Simulation summary

According to TASK, AlGa₅N₃Sb₃(010) surface (space group Cm, No. 8) (11.1 Å film) has an IP of 4.87 eV.